crystal  symmetry  case  functional  remark  net spin moment [μ_B/atom]
Ca2Ag2MnNi7  Pm  -  DFT-PBEsol  -  0.28
CoRh2Se4  C2/m  +1.8% shear strain between [001] and [010]  BEEF-vdW  -  0.12
Cs2NaRuC6N6  Fm-3m  -  SCAN+rVV10  -  0.06
TiRhCoTl  I-4m2  on the lattice of TiRhCoCd  DFT (LDA)  -  0.17
Fe4PdPtB4  P4/m  spin-polarized, FM  DFT-r2SCAN  -  1.04
Co3CuIn4  P3m1  -  optB86b-vdW  -  0.58
TiPt3SiGe  P-6m2  -  DFT (LDA)  doubtful: the smearing may have much effect on the result  0.00
Ni2Pd8Ga  C2/m  ↑↓↑↓ spin stacking of (110) planes  DFT-PBEsol  -  0.00
tetragonal La3Ni2O7  -  -  DFT-PBEsol  -  0.05
USn  R-3m  uniaxially strained by +2.4% along [0001]  DFT-HSE06  doubtful: it relaxed to a cell whose proportions differ from the given one's by over 8%  1.08
RhFeNi2O6  R3  R3-ordered, unlike-pair fraction 50%  DFT-HSE06  doubtful  0.70
AlNiO3  R3c  at the lattice parameters of TiNiO3  DFT-HSE06  -  0.20